| Crystal | Symmetry | System | Theory | Computed direct band gap [eV] |
|---|---|---|---|---|
| (001) Y₂OS₂ surface | P2₁/c | 6.7 Å film | HSE06 hybrid DFT | 3.489 |